Computed values

[r2SCAN] P on the W site at the (112)[1-10] symmetric tilt grain boundary in C11b WSi2, solute on the roomiest W site, 0.82 nm² of boundary per solute atom (remark: not checked against measurements; the solute relaxes over 1 Å off that site): segregation energy from a substitutional site in bulk WSi2 (negative if bound) = -2.57 eV